Task: estimate the r²SCAN result for the neutral Sc vacancy (V_Sc) in ordered Sc0.5Al0.5N (P3m1) (36-atom cell, from the pure elements) (remark: doubtful: it includes the strain energy of another functional's geometry).
Answer: formation enthalpy 10.1 eV

Q: What does r²SCAN give for the neutral C vacancy (V_C) in anti-CdI2-type CTa2 (under -1.5% of biaxial strain in the (0001) plane, 27-atom cell, C-rich) (remark: doubtful: it includes the strain energy of another functional's geometry)?
A: The formation enthalpy is 3.1 eV.